When Zn substituting for Mg in MgYIn (P-62m) (16.7% Zn) is calculated with LDA, the N(E) within ~0.4 eV of E_F is 0.315 states/eV per atom. We ran TM on zirconium incorporated on the hafnium sublattice in rhombohedral Hf2NbMo3 (R-3m, rhombohedral) (1 in 8) and found that its N(E) within ~0.4 eV of E_F is 0.732 states/eV per atom. We ran r2SCAN on niobium incorporated on the titanium sublattice (next to 10 Au) in tetragonal Ti3Au5 (P4/mmm, tetragonal) (16.7% Nb) and found that its N(E) within ~0.4 eV of E_F is 0.617 states/eV per atom, its spin polarization ratio near the Fermi energy is 26.73 %, its cell spin magnetic moment is 4.808 Bohr magnetons and its largest atomic spin magnetic moment is 0.754 Bohr magnetons. When orthorhombic Ba4Pt8As3P (C222, orthorhombic) is calculated with r2SCAN+D3(BJ), the N(E) within ~0.4 eV of E_F is 0.348 states/eV per atom and the formation energy referenced to the I41/amd phases of BaPt2P and BaPt2As is -4.074 meV/atom.